We ran r2SCAN on an O atom (bonded to 3 In and 1 Ga; 2.23 Å from the defect) at interstitial H (charge -1; as a hydroxyl; nearest metals Zn at 2.5 Å, Zn at 2.5 Å, In at 2.7 Å, Ga at 2.7 Å and Zn at 3.2 Å) in amorphous phase of In-Ga-Zn-O with 2:1:3 cation stoichiometry (remark: not checked against measurements; a learned potential made the glass; it may ionize in a larger cell; metals trap two of the electrons, and in HSE06 such forms are almost never as stable as charge +1; without the cell's charged background, about 0.2 eV higher per unit of positive charge; with the core hole its sign may differ) and found that its ΔEB(O 1s, initial state) with respect to the pristine-film O average is -0.22 eV and its O 1s binding energy shift in the initial-state approximation, relative to the same atom without the defect is -0.18 eV.
We ran r2SCAN on an O atom (bonded to 2 In and 2 Ga; 2.55 Å from the defect) at an O vacancy (charge 0; the missing O was bonded to 2 In and 2 Ga; nearest metals In at 1.7 Å, Ga at 1.7 Å, In at 2.1 Å, Ga at 2.9 Å and Ga at 3.6 Å) in amorphous In-Ga-O with In:Ga = 2:1 (remark: not checked against measurements; a learned potential made the glass; includes a lasting rearrangement of the glass; with the core hole its sign may differ) and found that its ΔEB(O 1s, initial state) with respect to the pristine-film O average is 0.62 eV and its O 1s binding energy shift in the initial-state approximation, relative to the same atom without the defect is 0.23 eV.
We ran r2SCAN on an O atom (bonded to 2 Ga and 1 Zn; 2.80 Å from the defect) at an O vacancy (charge +2; the missing O was bonded to 2 Ga and 1 Zn; nearest metals Ga at 2.0 Å, Ga at 2.1 Å, Zn at 2.5 Å, Ga at 3.3 Å and Ga at 3.4 Å) in amorphous Ga-Zn-O with Ga:Zn = 1:1 (remark: not checked against measurements; a learned potential made the glass; without the cell's charged background, about 0.2 eV higher per unit of positive charge; with the core hole its sign may differ) and found that its ΔEB(O 1s, initial state) with respect to the pristine-film O average is 0.24 eV and its O 1s binding energy shift in the initial-state approximation, relative to the same atom without the defect is 0.46 eV.
We ran r2SCAN on an O atom (bonded to 2 In and 1 Ga; 3.84 Å from the defect) at interstitial H (charge -1; as H on metal; nearest metals In at 1.8 Å, In at 1.9 Å, Zn at 3.0 Å, In at 3.2 Å and Ga at 3.2 Å) in amorphous phase of In-Ga-Zn-O with 3:2:1 cation stoichiometry (remark: not checked against measurements; a learned potential made the glass; usually not the lowest form at this charge; includes a lasting rearrangement of the glass; without the cell's charged background, about 0.2 eV higher per unit of positive charge; with the core hole its sign may differ) and found that its ΔEB(O 1s, initial state) with respect to the pristine-film O average is 0.04 eV and its O 1s binding energy shift in the initial-state approximation, relative to the same atom without the defect is 0.12 eV.
When an O atom (bonded to 1 In and 2 Ga; 3.72 Å from the defect) at interstitial H (charge -1; as a hydroxyl; nearest metals Ga at 2.5 Å, Ga at 2.6 Å, Ga at 2.8 Å, Ga at 3.0 Å and Ga at 3.2 Å) in amorphous In-Ga-O with In:Ga = 1:5 is calculated with r2SCAN (remark: not checked against measurements; a learned potential made the glass; metals trap two of the electrons, and in HSE06 such forms are almost never as stable as charge +1; includes a lasting rearrangement of the glass; without the cell's charged background, about 0.2 eV higher per unit of positive charge; with the core hole its sign may differ), the ΔEB(O 1s, initial state) with respect to the pristine-film O average is -0.16 eV and the O 1s binding energy shift in the initial-state approximation, relative to the same atom without the defect is -0.05 eV.
When an O atom (bonded to 1 In and 3 Zn; 2.81 Å from the defect) at an O vacancy with one H 4.8 Å away (charge -1; as H on metal; the missing O was bonded to 1 In and 2 Zn; the metals nearest to the vacant site are In at 1.4 Å, Zn at 2.0 Å, Zn at 2.5 Å, Zn at 3.1 Å and Zn at 3.3 Å) in amorphous phase of In-Ga-Zn-O with 1:1:2 cation stoichiometry is calculated with r2SCAN (remark: not checked against measurements; a learned potential made the glass; metals trap two of the electrons, and in HSE06 such forms are almost never as stable as charge +1; without the cell's charged background, about 0.2 eV higher per unit of positive charge; with the core hole its sign may differ), the ΔEB(O 1s, initial state) with respect to the pristine-film O average is 0.40 eV and the O 1s binding energy shift in the initial-state approximation, relative to the same atom without the defect is -0.03 eV.
When an O atom (bonded to 1 In and 3 Zn; 2.86 Å from the defect) at an O vacancy with one H 2.4 Å away (charge -1; as H on metal; the missing O was bonded to 1 In and 2 Zn; the metals nearest to the vacant site are Zn at 1.5 Å, Zn at 1.6 Å, In at 2.4 Å, Zn at 2.8 Å and Zn at 2.9 Å) in amorphous phase of In-Ga-Zn-O with 5:1:6 cation stoichiometry is calculated with r2SCAN (remark: not checked against measurements; a learned potential made the glass; it may ionize in a larger cell; metals trap two of the electrons, and in HSE06 such forms are almost never as stable as charge +1; without the cell's charged background, about 0.2 eV higher per unit of positive charge; with the core hole its sign may differ), the ΔEB(O 1s, initial state) with respect to the pristine-film O average is -0.14 eV and the O 1s binding energy shift in the initial-state approximation, relative to the same atom without the defect is -0.07 eV.
We ran r2SCAN on an O atom (bonded to 1 In and 3 Zn; 3.56 Å from the defect) at interstitial H (charge -1; as a hydroxyl; nearest metals Zn at 2.5 Å, Zn at 2.6 Å, Zn at 2.7 Å, Zn at 2.7 Å and In at 2.9 Å) in amorphous In-Zn-O with In:Zn = 1:3 (remark: not checked against measurements; a learned potential made the glass; it may ionize in a larger cell; metals trap two of the electrons, and in HSE06 such forms are almost never as stable as charge +1; includes a lasting rearrangement of the glass; without the cell's charged background, about 0.2 eV higher per unit of positive charge; with the core hole its sign may differ) and found that its ΔEB(O 1s, initial state) with respect to the pristine-film O average is -0.18 eV and its O 1s binding energy shift in the initial-state approximation, relative to the same atom without the defect is -0.15 eV.
We ran r2SCAN on an O atom (bonded to 3 Ga; to 3 Ga and 1 Zn without the defect; 2.89 Å from the defect) at an O vacancy (charge 0; the missing O was bonded to 3 Ga; nearest metals Ga at 1.6 Å, Ga at 1.7 Å, Ga at 2.1 Å, Zn at 2.8 Å and Ga at 3.0 Å) in amorphous Ga-Zn oxide (Ga:Zn = 5:1) (remark: not checked against measurements; a learned potential made the glass; with the core hole its sign may differ) and found that its ΔEB(O 1s, initial state) with respect to the pristine-film O average is 0.36 eV and its O 1s binding energy shift in the initial-state approximation, relative to the same atom without the defect is -0.37 eV.
We ran r2SCAN on an O atom (bonded to 2 Ga and 1 Zn; 2.91 Å from the defect) at interstitial H (charge +1; as a hydroxyl; nearest metals Ga at 2.4 Å, Zn at 2.6 Å, In at 3.0 Å, Ga at 3.1 Å and Zn at 3.3 Å) in amorphous In-Ga-Zn oxide (In:Ga:Zn = 1:3:2) (remark: not checked against measurements; a learned potential made the glass; without the cell's charged background, about 0.2 eV higher per unit of positive charge; with the core hole its sign may differ) and found that its ΔEB(O 1s, initial state) with respect to the pristine-film O average is -0.36 eV and its O 1s binding energy shift in the initial-state approximation, relative to the same atom without the defect is 0.15 eV.
When an O atom (bonded to 1 In and 2 Ga; 3.44 Å from the defect) at an O vacancy (charge +2; the missing O was bonded to 1 In and 2 Ga; nearest metals Ga at 2.3 Å, Ga at 2.4 Å, In at 2.6 Å, Zn at 2.8 Å and Ga at 3.1 Å) in amorphous phase of In-Ga-Zn-O with 2:3:1 cation stoichiometry is calculated with r2SCAN (remark: not checked against measurements; a learned potential made the glass; includes a lasting rearrangement of the glass; without the cell's charged background, about 0.2 eV higher per unit of positive charge; with the core hole its sign may differ), the ΔEB(O 1s, initial state) with respect to the pristine-film O average is 0.10 eV and the O 1s binding energy shift in the initial-state approximation, relative to the same atom without the defect is -0.03 eV.
When an O atom (bonded to 3 In and 1 Zn; to 4 In without the defect; 2.41 Å from the defect) at an O vacancy (charge +2; the missing O was bonded to 3 In and 1 Zn; nearest metals Zn at 2.2 Å, In at 2.4 Å, In at 2.5 Å, In at 2.6 Å and In at 3.0 Å) in amorphous In-Ga-Zn oxide (In:Ga:Zn = 5:1:3) is calculated with r2SCAN (remark: not checked against measurements; a learned potential made the glass; without the cell's charged background, about 0.2 eV higher per unit of positive charge; with the core hole its sign may differ), the ΔEB(O 1s, initial state) with respect to the pristine-film O average is 0.20 eV and the O 1s binding energy shift in the initial-state approximation, relative to the same atom without the defect is 0.18 eV.
When an O atom (bonded to 2 In and 1 Ga; 3.27 Å from the defect) at interstitial H (charge -1; as a hydroxyl; nearest metals Ga at 2.6 Å, Ga at 2.7 Å, In at 2.9 Å, Ga at 3.0 Å and Ga at 3.4 Å) in InGaZnO4 in the amorphous state is calculated with r2SCAN (remark: not checked against measurements; a learned potential made the glass; metals trap two of the electrons, and in HSE06 such forms are almost never as stable as charge +1; includes a lasting rearrangement of the glass; without the cell's charged background, about 0.2 eV higher per unit of positive charge; with the core hole its sign may differ), the ΔEB(O 1s, initial state) with respect to the pristine-film O average is -0.40 eV and the O 1s binding energy shift in the initial-state approximation, relative to the same atom without the defect is 0.09 eV.
We ran r2SCAN on an O atom (bonded to 2 Ga and 1 Zn; 2.71 Å from the defect) at an O vacancy holding one H (charge +1; as H on metal; the missing O was bonded to 3 Ga and 1 Zn; nearest metals Ga at 1.8 Å, Ga at 2.0 Å, Ga at 2.4 Å, Zn at 2.6 Å and Ga at 3.6 Å) in amorphous phase of In-Ga-Zn-O with 1:4:1 cation stoichiometry (remark: not checked against measurements; a learned potential made the glass; without the cell's charged background, about 0.2 eV higher per unit of positive charge; with the core hole its sign may differ) and found that its ΔEB(O 1s, initial state) with respect to the pristine-film O average is -0.57 eV and its O 1s binding energy shift in the initial-state approximation, relative to the same atom without the defect is 0.25 eV.
We ran r2SCAN on an O atom (bonded to 4 Ga; 2.57 Å from the defect) at interstitial H (charge -1; as H on metal; nearest metals Ga at 1.6 Å, Ga at 2.8 Å, Ga at 2.9 Å, Ga at 3.0 Å and Ga at 3.2 Å) in amorphous Ga2O3 (remark: not checked against measurements; a learned potential made the glass; usually not the lowest form at this charge; without the cell's charged background, about 0.2 eV higher per unit of positive charge; with the core hole its sign may differ) and found that its ΔEB(O 1s, initial state) with respect to the pristine-film O average is 0.23 eV and its O 1s binding energy shift in the initial-state approximation, relative to the same atom without the defect is -0.38 eV.
When an O atom (bonded to 4 In; 2.73 Å from the defect) at an O vacancy with one H 2.5 Å away (charge -1; as H on metal; the missing O was bonded to 3 In; the metals nearest to the vacant site are In at 1.6 Å, In at 1.9 Å, In at 2.2 Å, Ga at 3.2 Å and In at 3.5 Å) in amorphous In-Ga-O with In:Ga = 1:1 is calculated with r2SCAN (remark: not checked against measurements; a learned potential made the glass; metals trap two of the electrons, and in HSE06 such forms are almost never as stable as charge +1; without the cell's charged background, about 0.2 eV higher per unit of positive charge; with the core hole its sign may differ), the ΔEB(O 1s, initial state) with respect to the pristine-film O average is -0.27 eV and the O 1s binding energy shift in the initial-state approximation, relative to the same atom without the defect is -0.20 eV.
When an O atom (bonded to 3 In and 1 Zn; 3.70 Å from the defect) at an O vacancy (charge +2; the missing O was bonded to 1 In and 2 Zn; nearest metals Zn at 2.1 Å, Zn at 2.1 Å, In at 2.5 Å, In at 3.4 Å and Zn at 3.5 Å) in amorphous In-Zn-O with In:Zn = 1:1 is calculated with r2SCAN (remark: not checked against measurements; a learned potential made the glass; without the cell's charged background, about 0.2 eV higher per unit of positive charge; with the core hole its sign may differ), the ΔEB(O 1s, initial state) with respect to the pristine-film O average is 0.92 eV and the O 1s binding energy shift in the initial-state approximation, relative to the same atom without the defect is 0.58 eV.
When an O atom (bonded to 2 Ga and 2 Zn; 3.11 Å from the defect) at interstitial H (charge +1; as a hydroxyl; nearest metals Ga at 2.3 Å, Zn at 2.4 Å, Ga at 2.5 Å, Ga at 2.5 Å and Zn at 2.6 Å) in amorphous Ga-Zn-O with Ga:Zn = 2:1 is calculated with r2SCAN (remark: not checked against measurements; a learned potential made the glass; without the cell's charged background, about 0.2 eV higher per unit of positive charge; with the core hole its sign may differ), the ΔEB(O 1s, initial state) with respect to the pristine-film O average is 0.42 eV and the O 1s binding energy shift in the initial-state approximation, relative to the same atom without the defect is 0.15 eV.
When an O atom (bonded to 2 In and 2 Zn; 2.27 Å from the defect) at an O vacancy holding two H (charge +2; as one H on metal and a hydroxyl; the missing O was bonded to 3 In; nearest metals In at 2.0 Å, In at 2.3 Å, In at 2.7 Å, Zn at 2.8 Å and In at 3.5 Å) in amorphous In-Zn oxide (In:Zn = 5:1) is calculated with r2SCAN (remark: not checked against measurements; a learned potential made the glass; without the cell's charged background, about 0.2 eV higher per unit of positive charge; with the core hole its sign may differ), the ΔEB(O 1s, initial state) with respect to the pristine-film O average is 0.09 eV and the O 1s binding energy shift in the initial-state approximation, relative to the same atom without the defect is 0.27 eV.
When an O atom (bonded to 1 Ga and 2 Zn; 3.11 Å from the defect) at an O vacancy (charge 0; the missing O was bonded to 1 Ga and 2 Zn; nearest metals Zn at 1.6 Å, Zn at 1.6 Å, Ga at 1.6 Å, Zn at 3.3 Å and Zn at 3.4 Å) in amorphous Ga-Zn oxide (Ga:Zn = 1:2) is calculated with r2SCAN (remark: not checked against measurements; a learned potential made the glass; with the core hole its sign may differ), the ΔEB(O 1s, initial state) with respect to the pristine-film O average is -0.63 eV and the O 1s binding energy shift in the initial-state approximation, relative to the same atom without the defect is -0.02 eV.
We ran r2SCAN on an O atom (bonded to 1 In and 2 Ga; to 2 In and 2 Ga without the defect; 3.63 Å from the defect) at an O vacancy holding one H (charge -1; as H on metal; the missing O was bonded to 1 In and 3 Ga; nearest metals Ga at 1.7 Å, Ga at 1.9 Å, Ga at 2.2 Å, In at 2.5 Å and Ga at 3.4 Å) in amorphous In-Ga oxide (In:Ga = 1:2) (remark: not checked against measurements; a learned potential made the glass; it may ionize in a larger cell; metals trap two of the electrons, and in HSE06 such forms are almost never as stable as charge +1; without the cell's charged background, about 0.2 eV higher per unit of positive charge; with the core hole its sign may differ) and found that its ΔEB(O 1s, initial state) with respect to the pristine-film O average is -0.37 eV and its O 1s binding energy shift in the initial-state approximation, relative to the same atom without the defect is -0.58 eV.
We ran r2SCAN on an O atom (neighbours Zn at 1.86 Å (which has 4 O), Zn at 1.98 Å (3 O), In at 2.07 Å (5 O); 2.67 Å from the defect) at interstitial H (charge -1; as H on metal; nearest metals Zn at 1.6 Å, In at 2.2 Å, Zn at 2.4 Å, Zn at 3.1 Å and In at 3.3 Å) in amorphous In-Zn oxide (In:Zn = 1:2) (remark: not checked against measurements; a learned potential made the glass; usually not the lowest form at this charge; without the cell's charged background, about 0.2 eV higher per unit of positive charge; with the core hole its sign may differ) and found that its ΔEB(O 1s, initial state) with respect to the pristine-film O average is -0.55 eV and its O 1s binding energy shift in the initial-state approximation, relative to the same atom without the defect is -0.53 eV.
We ran r2SCAN on an O atom (bonded to 3 Ga; 2.36 Å from the defect) at an O vacancy with two H 2.2 and 4.7 Å away (charge +2; as one H on metal and a hydroxyl; the missing O was bonded to 2 In, 1 Ga and 1 Zn; the metals nearest to the vacant site are Zn at 2.0 Å, Ga at 2.1 Å, In at 2.5 Å, In at 2.9 Å and Ga at 3.2 Å) in amorphous phase of In-Ga-Zn-O with 1:2:1 cation stoichiometry (remark: not checked against measurements; a learned potential made the glass; without the cell's charged background, about 0.2 eV higher per unit of positive charge; with the core hole its sign may differ) and found that its ΔEB(O 1s, initial state) with respect to the pristine-film O average is 0.77 eV and its O 1s binding energy shift in the initial-state approximation, relative to the same atom without the defect is 0.10 eV.
We ran r2SCAN on an O atom (bonded to 4 In; 3.64 Å from the defect) at an O vacancy (charge +2; the missing O was bonded to 4 In; nearest metals In at 2.1 Å, In at 2.1 Å, In at 2.6 Å, In at 3.0 Å and In at 3.5 Å) in In2O3 in the amorphous state (remark: not checked against measurements; a learned potential made the glass; without the cell's charged background, about 0.2 eV higher per unit of positive charge; with the core hole its sign may differ) and found that its ΔEB(O 1s, initial state) with respect to the pristine-film O average is -0.08 eV and its O 1s binding energy shift in the initial-state approximation, relative to the same atom without the defect is 0.07 eV.
We ran r2SCAN on an O atom (neighbours Zn at 1.93 Å (which has 4 O), Zn at 2.07 Å (3 O), In at 2.16 Å (6 O), In at 2.41 Å (6 O); 3.54 Å from the defect) at an O vacancy (charge 0; the missing O was bonded to 1 In and 2 Zn; nearest metals Zn at 1.7 Å, In at 1.8 Å, Zn at 2.4 Å, In at 3.5 Å and In at 3.5 Å) in amorphous In-Zn oxide (In:Zn = 2:1) (remark: not checked against measurements; a learned potential made the glass; includes a lasting rearrangement of the glass; with the core hole its sign may differ) and found that its ΔEB(O 1s, initial state) with respect to the pristine-film O average is 0.18 eV and its O 1s binding energy shift in the initial-state approximation, relative to the same atom without the defect is 0.57 eV.
When an O atom (bonded to 1 In and 3 Zn; 3.38 Å from the defect) at interstitial H (charge +1; as a hydroxyl; nearest metals Zn at 2.4 Å, Zn at 2.4 Å, Zn at 2.4 Å, Zn at 2.6 Å and In at 2.7 Å) in amorphous In-Ga-Zn oxide (In:Ga:Zn = 1:1:4) is calculated with r2SCAN (remark: not checked against measurements; a learned potential made the glass; includes a lasting rearrangement of the glass; without the cell's charged background, about 0.2 eV higher per unit of positive charge; with the core hole its sign may differ), the ΔEB(O 1s, initial state) with respect to the pristine-film O average is 0.49 eV and the O 1s binding energy shift in the initial-state approximation, relative to the same atom without the defect is 0.25 eV.
We ran r2SCAN on an O atom (bonded to 4 In; to 3 In without the defect; 2.70 Å from the defect) at interstitial H (charge -1; as H on metal; nearest metals In at 1.8 Å, In at 2.2 Å, In at 2.8 Å, Ga at 3.6 Å and In at 3.6 Å) in amorphous phase of In-Ga-Zn-O with 3:1:1 cation stoichiometry (remark: not checked against measurements; a learned potential made the glass; the structure isn't a minimum in HSE06; usually not the lowest form at this charge; includes a lasting rearrangement of the glass; without the cell's charged background, about 0.2 eV higher per unit of positive charge; with the core hole its sign may differ) and found that its ΔEB(O 1s, initial state) with respect to the pristine-film O average is -0.89 eV and its O 1s binding energy shift in the initial-state approximation, relative to the same atom without the defect is 0.04 eV.
We ran r2SCAN on an O atom (neighbours In at 2.19 Å (which has 6 O), In at 2.21 Å (4 O), In at 2.23 Å (6 O), In at 2.23 Å (6 O); 2.85 Å from the defect) at interstitial H (charge -1; as H on metal; nearest metals In at 1.8 Å, In at 3.1 Å, In at 3.4 Å, In at 3.5 Å and In at 3.5 Å) in amorphous In-Ga-Zn oxide (In:Ga:Zn = 4:1:1) (remark: not checked against measurements; a learned potential made the glass; usually not the lowest form at this charge; without the cell's charged background, about 0.2 eV higher per unit of positive charge; with the core hole its sign may differ) and found that its ΔEB(O 1s, initial state) with respect to the pristine-film O average is -0.27 eV and its O 1s binding energy shift in the initial-state approximation, relative to the same atom without the defect is -0.22 eV.
When an O atom (bonded to 4 In; 3.23 Å from the defect) at interstitial H (charge -1; as a hydroxyl; nearest metals In at 2.3 Å, In at 2.4 Å, In at 2.7 Å, In at 2.9 Å and In at 2.9 Å) in amorphous In-Ga-O with In:Ga = 3:1 is calculated with r2SCAN (remark: not checked against measurements; a learned potential made the glass; metals trap two of the electrons, and in HSE06 such forms are almost never as stable as charge +1; without the cell's charged background, about 0.2 eV higher per unit of positive charge; with the core hole its sign may differ), the ΔEB(O 1s, initial state) with respect to the pristine-film O average is -0.22 eV and the O 1s binding energy shift in the initial-state approximation, relative to the same atom without the defect is 0.08 eV.